{"compound": "GaTeSe2", "space_group": "P1", "method": "r²SCAN+rVV10", "occupied Te 5p band center relative to the valence band maximum [eV]": -3.31, "4p-projected electron count per Se site in the occupied bands": 4.4, "occupied Se 4p band center relative to the valence band maximum [eV]": -3.41}
{"compound": "NaYbNiWO6", "space_group": "P21", "method": "r²SCAN+U", "5d-projected electron count per W site in the occupied bands": 3.0, "occupied W 5d band center relative to the valence band maximum [eV]": -4.56, "2p-projected electron count per O site in the occupied bands": 5.0, "occupied O 2p band center relative to the valence band maximum [eV]": -2.64}
{"compound": "CrNi2Si3", "space_group": "Pmc21", "method": "r2SCAN", "ΔHf [eV atom⁻¹]": -0.4}
{"compound": "Pt5InSn", "space_group": "P4/mmm", "method": "r2SCAN", "average QTAIM charge of Pt [e]": -0.45, "average QTAIM charge of In [e]": 1.18, "average QTAIM charge of Sn [e]": 1.07}
{"compound": "Ca5MnS6", "space_group": "C2/m", "method": "r2SCAN", "second-order elastic constant C46 [GPa]": 6.4}
{"compound": "SnSeS", "space_group": "Pmn21", "method": "r²SCAN+rVV10", "Bader volume averaged over Sn sites [Å3]": 15.5, "Bader volume averaged over Se sites [Å3]": 30.8, "Bader volume averaged over S sites [Å3]": 27.9}
{"compound": "SrAuScS3", "space_group": "Pnma", "method": "r²SCAN shifted to the HSE06 gap", "refractive index extrapolated to infinite wavelength": 2.72, "optical dielectric constant": 7.42, "589 nm refractive index": 2.96, "birefringence Δn at long wavelengths": 0.050, "optical birefringence at 589 nm": 0.043, "direct optical absorption onset E_onset at 1 μm⁻¹ [eV]": 0.88}
{"compound": "Th2CuAuAl6", "space_group": "P4mm", "method": "r2SCAN", "width of the energy range where the principal components of Re ε differ in sign [eV]": 0.00, "interband ε2 averaged over 800–2500 nm": 45}
{"compound": "YSc2Zr2", "space_group": "P4/mbm", "method": "r2SCAN", "EFG Vzz (Y) [×10²¹ V/m²]": 7.10, "electric field gradient asymmetry η at the yttrium nucleus": 0.00, "EFG Vzz (Sc) [×10²¹ V/m²]": -2.30, "electric field gradient asymmetry η at the scandium nucleus": 0.42, "Sc quadrupolar coupling magnitude [MHz]": 12.2, "highest Sc NQR frequency [MHz]": 2.58}
{"compound": "KLi6TaO6", "space_group": "R-3m", "method": "r²SCAN shifted to the HSE06 gap", "refractive index extrapolated to infinite wavelength": 1.78, "optical dielectric constant": 3.16, "589 nm refractive index": 1.80, "birefringence Δn at long wavelengths": 0.035, "optical birefringence at 589 nm": 0.038, "reciprocal dispersive power": 44}
{"compound": "bismuth selenite", "space_group": "P21/c", "method": "r2SCAN", "second-order elastic constant C46 [GPa]": 3.6}
{"compound": "Ni6Pt2Sb", "space_group": "P-1", "method": "r2SCAN", "EFG Vzz (Sb) [×10²¹ V/m²]": -7.85, "electric field gradient asymmetry η at the antimony nucleus": 0.75, "Sb quadrupolar coupling magnitude [MHz]": 103, "highest Sb NQR frequency [MHz]": 28.4}
{"compound": "HfCoZn", "space_group": "Cmcm", "method": "r2SCAN", "400–700 nm absorption cross section per volume of a sphere in water in the small-particle limit [μm²/μm³]": 13, "700–1350 nm absorption cross section per volume of a sphere in water in the small-particle limit [μm²/μm³]": 5.7}
{"compound": "FrAcS2", "space_group": "R-3m", "method": "r²SCAN+rVV10", "E_above_hull [meV/atom]": 0.0, "mass density [g/cc]": 6.02, "formation energy with SOC [eV atom⁻¹]": -2.148}
{"compound": "CsLi2TeCl", "space_group": "I4mm", "method": "r²SCAN+rVV10", "electron effective mass in the ab plane [mₑ]": 0.45, "c-axis electron effective mass [mₑ]": 0.58}
{"compound": "Ba2NiTaO6", "space_group": "Fm-3m", "method": "r2SCAN", "T_ord (mean field) [K]": 500, "Curie–Weiss temperature [K]": 497}